DFT results

When a lead-on-gallium substitution (Pb_Ga) in Al2InGa3Sb6 (P31m, trigonal) (1 in 9) is calculated with r²SCAN+rVV10 (remark: doubtful), the substitutional energy is 1.05 eV.
We ran PBE+D3 on CaMgRb2F6 (Fm-3m, cubic) and found that its ΔEf is -3.57 eV/atom.
When the (110) face of TiSnS4 (Imma, orthorhombic) (10.2 Å film) is calculated with PET-OMat-S (machine-learned potential), the surface energy γ is 0.25 J m⁻².
We ran PBE+D3(BJ) on a two-dimensional structure of beta-gallium(II) telluride (2 layers) and found that its energy of cleavage is 0.31 J m⁻².
When the (11-20) face of AlVC2 (P3m1, trigonal) (6.8 Å film) is calculated with rev-vdW-DF2 (remark: doubtful: it includes the strain energy of another functional's geometry), the surface energy γ is 2.15 J m⁻².
We ran r2SCAN on a neutral Cd vacancy (site 2 of 4) in Cd3HgZnSe5 (Cm) (40-atom cell) and found that its computed max. energy gap near EF is 0.859 eV and its computed energy gap between occupied and unoccupied states is 0.000 eV.
When the (110) face of LaSO (Cmce, orthorhombic) (8.2 Å film) is calculated with PBE+D3(BJ) (remark: doubtful: it includes the strain energy of another functional's geometry), the surface energy γ is 1.11 J m⁻².
When NbWS3Te (P3m1, trigonal) is calculated with PBE+D3(BJ) (remark: doubtful), the average DOS within approximately ±0.4 eV of the Fermi level is 0.480 states/eV per atom.
When the (100) face of WRuO4 (Cmmm, orthorhombic) (10.1 Å film) is calculated with PBEsol, the WF is 5.56 eV.
We ran PBEsol on a neutral missing tin atom (v_Sn) in Na4SnO4 (sodium orthostannate) (P-1, triclinic) (36-atom cell, from the pure elements) and found that its defect formation energy is 10.61 eV.
We ran PBE+D3(BJ) on a neutral missing selenium atom (v_Se) (site 1 of 2) in NbSe2 (niobium diselenide) (P63/mmc, hexagonal) (36-atom cell) and found that its average DOS within approximately ±0.4 eV of the Fermi level is 0.598 states/eV per atom.
We ran vdW-DF on the (110) face of WFe2Al (Fm-3m, cubic) (6.2 Å film) (remark: not the ground state; doubtful: it includes the strain energy of another functional's geometry) and found that its surface energy γ is 2.39 J m⁻².
When the (0001) face of C40 tantalum disilicide (10.9 Å film) is calculated with LDA, the surface energy γ is 2.70 J m⁻².
When ordered Al0.75In0.25P (P-43m, cubic) is calculated with GFN1-xTB (tight binding), the average volume per atom is 22.7 Å³ per atom.
We ran PBE+D3(BJ) on a two-dimensional structure of LiCuHf2Se5 (Cmcm, orthorhombic) (2 layers) and found that its energy of cleavage is 0.57 J m⁻².
When the (010) face of CrVP2 (Imm2, orthorhombic) (9.4 Å film) is calculated with LDA (VWN) (remark: doubtful: it includes the strain energy of another functional's geometry), the surface energy γ is 3.05 J m⁻².